H interstitial in 1:1:1 (In:Ga:Mg) amorphous In-Ga-Mg oxide, charge state -1, H forms a hydroxyl on an O with two Mg neighbours (1.96, 2.11 Å) and one In (2.18 Å), nearest other O 2.1 Å from H by r2SCAN meta-GGA (remark: a learned potential made the glass; this method's wavenumbers just missed their lab check) -> harmonic O-H stretch wavenumber 3713 cm-1, O-H bond length 0.966 Å, Bader charge of H 0.58 e
pristine (10-10) face of AlN, ordered monolayer of the phosphonic acid C6H7O3P (R-PO(OH)2 → RPO3H* + H*, R = phenyl, H* on a surface anion), coverage 4.32 molecules nm⁻², 2 per surface cell by rev-vdW-DF2 (remark: this kind of calculation missed its lab check; protons moved, so the layer isn't quite the equation's product; the molecules pull a cation off the surface, and may etch it) -> monolayer thickness (from the uncoated surface's top atom to the molecules', not counting H) 7.0 Å
initially bare Ir(100), after adsorbing 3.4 O per nm², reaction 1/2 O2(g) → O(surface), 1.18 nm² cell by r²SCAN+rVV10 (remark: this method missed its lab check) -> mean reaction energy (from zero up to this coverage) -2.19 eV, mean reaction energy (from 0.9 per nm² up to this coverage) -2.22 eV
one zinc atom on an unsupported GaS monolayer with one sulfur vacancy on the upper side, at the minimum-energy position by r²SCAN+rVV10 (remark: a lower state that displaces an atom of the sheet isn't counted) -> height above the sheet's mid-plane 1.78 Å, Bader charge of Zn 0.02 e, Hirshfeld moment of Zn 0.45 μB, net spin moment 2 μB
Al(CH3CH(CH2)CH3)Br* → AlBr* + CH3CH(CH2)CH3* on the Al-terminated D0_23-ZrAl3(110) surface by rev-vdW-DF2 (remark: this method missed its lab check) -> activation barrier from the adsorbed reactant 0.47 eV
amorphous HfO2 with 6.7 OH groups/nm², C atom (in a molecule with no bond to the surface; bonded to O and Mo; one of 6 alike) of intact adsorbed Mo(CO)6, at a coverage of 0.84/nm² by r²SCAN ΔSCF on r²SCAN+rVV10 geometries (remark: not checked against measurements; one small patch, and a learned potential made the glass; less sure, as electrons probably drifted into a level that the hole pulls down) -> core-level C 1s binding-energy shift (relative to C bonded to O and Mo in gaseous hexacarbonylmolybdenum) -0.84 eV, final-state (screening) part of the C 1s shift (relative to C bonded to O and Mo in gaseous hexacarbonylmolybdenum) -0.88 eV
niobium trialuminide (space group No. 139), interstitial P (P_i) diffusion, at the energy maximum along the 3D migration pathway, 4 Al and 2 Nb around P, host Al pushed off regular sites by r2SCAN meta-GGA -> shortest P-Al distance 2.12 Å, shortest P-Nb distance 2.52 Å, distance of P from the nearest ideal Al site (a vacated one) 1.13 Å, length of P's hop 1.83 Å
In2O3 in the amorphous state, O atom (neighbours In at 2.11 Å (which has 6 O), In at 2.11 Å (6 O), In at 2.27 Å (6 O), In at 2.64 Å (6 O)), quenched, defect-free, sample ID 5, 1 eV broadening applied, energy calibrant: measured ZnO peak by LAK with a full core hole on r²SCAN geometries (remark: not checked against measurements; a learned potential made the glass) -> peak cross-section of the O K-edge absorption (1st of 4 peaks) 1.17 Mb, peak cross-section of the O K-edge absorption (2nd of 4 peaks) 0.55 Mb, peak cross-section of the O K-edge absorption (3rd of 4 peaks) 0.70 Mb, peak cross-section of the O K-edge absorption (4th of 4 peaks) 0.33 Mb
bare amorphous Al2O3, one impact of a neutral 25 eV Ar atom, impact along the surface normal, aimed at 0.1 Å from the centre of the broadest gap between the top-lying atoms, b = 0.60 Å relative to O 1.6 Å below the top and b = 1.78 Å relative to Al 1.7 Å below the top, slab at 0 K by r2SCAN meta-GGA (remark: not checked against measurements; one trajectory, not a mean; a learned potential made the glass; too near zero to tell its sign) -> lasting energy change (of the relaxed slab and whatever left it, at rest, over the untouched slab and the free projectile) 0.39 eV
4H-silicon carbide, C–H defect pair (C_i–H_i), net spin moment: 0 μB for charge +1, 1 μB for charge 0 by DD-r²SCAN (remark: such values missed their lab check) -> relaxation energy (charge +1, from the geometry of charge 0) 0.46 eV, Huang Rhys factor (charge +1, from the geometry of charge 0) 5.4, effective phonon energy (charge +1, along the +1/0 configuration coordinate) 80 meV, relaxation energy (charge 0, from the geometry of charge +1) 0.48 eV, Huang Rhys factor (charge 0, from the geometry of charge +1) 5.5, effective phonon energy (charge 0, along the +1/0 configuration coordinate) 83 meV
Nb4N3 (space group No. 139), O in an interstitial position (O_i), minimum-energy position, for H2O decomposing to dissolved O and free H2 by r²SCAN+rVV10 on rescaled r²SCAN geometries (remark: not checked against measurements; the lowest interstitial has a host atom off its site, which may take a high barrier to reach; in the undisturbed crystal it would dissolve less, bind to vacancies more strongly and perhaps move faster) -> solution energy (without zero-point energy) -0.29 eV, solution energy (with zero-point energy from r2SCAN) -0.52 eV
Cl-covered GaN(0001), θ = 0.75 per top Ga atom, recoil ejection of GaCl from the surface, outward-normal kick to the whole GaCl group incl. shared ligands, 3 Ga-N, 1 Ga-Cl and 1 Cl-Ga bonds to the surface, Ga 2.12 Å below the highest atom, 1.05 nm² cell, 0 K by r²SCAN molecular dynamics (remark: not checked against measurements; may be off, as the trajectory didn't conserve energy well; it passes close to another atom; the threshold for a recoil of one of its atoms alone could be quite different) -> threshold recoil energy (at which the Ga leaves as GaCl3) 8.50 eV
Si dangling bond back-bonded to three O atoms near the interface of SiO2 on Si0.75Ge0.25(110) strained to Si, 4.3 Å into the amorphous SiO2 from interface 2, total charge 0, reaction: Si-H + HCl → Si-Cl + H2 by RPBE + transition-state theory with a kT/h prefactor (remark: one path at one site in one model; not checked against measurements) -> log10 of the zero-point-corrected reverse rate per second (at 125 °C) -18.9, log10 of the zero-point-corrected reverse rate per second (at 400 °C) -5.6
Ga2O3 in the amorphous state, O atom (bonded to 3 Ga; 1.76 Å from the defect) at an O vacancy (charge +2; the missing O was bonded to 3 Ga; nearest metals Ga at 1.8 Å, Ga at 2.5 Å, Ga at 2.5 Å, Ga at 2.5 Å and Ga at 3.1 Å) by HSE06 on r²SCAN geometries (remark: such values missed their lab check; a learned potential made the glass; includes a lasting rearrangement of the glass) -> quadrupole coupling C_Q of ¹⁷O 6.37 MHz
germanium in place of an copper atom in amorphous Cu50Ta50, sample mean, one value per site by RPBE on r²SCAN geometries (remark: the same calculation in r2SCAN missed its lab check; a learned potential made the glass; only 1 site gave a value; sites were chosen for an easy hop of the host's atom) -> activation energy of the vacancy hop relative to Cu's own (barrier difference less binding) 0.26 eV
α-cristobalite SiO2(101) with 4.9 single silanols per nm², band of the Hf-O stretch of O bonded to Hf and Zn (mixed with the Zn-O stretch of O bonded to Hf and Zn; Si-O stretch of OH bonded to Si; one mode per cell) at the reacting site after the step Zn-O-H* + HfCl4 → Zn-O-HfCl3* + HCl (earlier: ZnMe2 binds at O-H and loses Me as CH4, then H2O replaces the grafted group's Me with OH, releasing CH4), 1.6 nm² cell by DFT (PBEsol) (remark: the product may have lower forms) -> mean length of the stretching bonds 1.856 Å
Zn on Al's site near the interface of amorphous Al2O3 on amorphous In3GaZn2O8, 4.8 Å into the amorphous Al2O3 from interface 2, at a site bonded to 5 O, Fermi level at the VBM of amorphous In3GaZn2O8, against hcp Zn and fcc Al by HISS (remark: one site in one model; a hybrid's energy for a metal is a doubtful reference; not checked against measurements) -> formation energy (charge -1) 7.42 eV
Br in place of one Ti atom 5.1 Å below the Si/Ti-terminated TiSi(210) surface, axes b < c < a by RPBE on rescaled rev-vdW-DF2 geometries (remark: the same calculation in rev-vdW-DF2 missed its lab check on pure metals) -> substitution energy (Br taken from gaseous HBr minus ½ H2, Ti returned to solid Ti) 6.25 eV
gas-phase ion-pair formation e⁻ + TiH(iPr)3 → Ti(iPr)3⁺ (rearranged) + H⁻ + e⁻ by PBE0-D3(BJ)//ωB97X-D3(BJ) (remark: not checked against measurements) -> thermochemical threshold energy at 0 K 7.28 eV
rutile magnesium fluoride (space group No. 136), Pt in an interstitial position (Pt_i) by r²SCAN with HSE06 band edges (remark: a lower state may be missing; spin-orbit coupling matters here, and is left out; less sure for a partly filled d or f shell; the host's gap may be too narrow) -> transition level above valence band (+1/0) 5.09 eV, transition level below conduction band (+1/0) 4.37 eV, transition level above valence band (0/-2) 7.40 eV, transition level below conduction band (0/-2) 2.07 eV
O-site N with added H close to the a-Al2O3/a-InGaZn4O7 interface, d_int = 6.4 Å (in a-InGaZn4O7, from interface #1) by r2SCAN meta-GGA (remark: one site in one model; a nearby site is lower; a lower state of another sort isn't counted; includes a wider rearrangement of the stack; an unsure charge correction; not checked against measurements) -> binding energy (positive if bound) relative to interstitial H 6.9 Å into the amorphous InGaZn4O7 (Fermi level at the VBM of amorphous InGaZn4O7) -0.44 eV
reaction Si3H8* → SiH3SiH2* + SiH3* on Ni/Si-terminated NiSi(111) precovered with 1.9 dmap per nm², 1.54 nm² cell, dmap: 1-dimethylamino-2-propoxide by optB88-vdW//rev-vdW-DF2 (remark: not checked against measurements; an adsorbed state may be short-lived; it may split as it lands; the layer has a lower arrangement that the search missed) -> reaction energy (each species adsorbed separately) -1.04 eV
CH2CHCHC(a) → CHCHCHC(a) + H(a) on the Co(0001) facet by harmonic transition-state theory on rev-vdW-DF2 (remark: this method missed its lab check on barriers) -> log10 of the forward rate constant in s⁻¹ (200 °C) 9.6, log10 of the forward rate constant in s⁻¹ (300 °C) 10.1, log10 of the forward rate constant in s⁻¹ (400 °C) 10.5, log10 of the backward rate constant in s⁻¹ (300 °C, per site at unit coverages) 7.6
ZrSiO4 (space group I41/amd), vacancy of Si, charge 0, spin 1, about C1 symmetry, nucleus: Zr with 8 O at 2.03 to 2.46 Å, 3.39 Å from the atom with the most spin by HSE06 hybrid DFT (remark: a lower, rearranged state exists; the state is in doubt; the isotropic part is numerically unsure by about 3 MHz; the isotropic part lacks core polarization) -> principal ⁹¹Zr hyperfine value (smallest in size) -1.41 MHz, principal ⁹¹Zr hyperfine value (middle in size) -1.57 MHz, principal ⁹¹Zr hyperfine value (largest in size) -5.78 MHz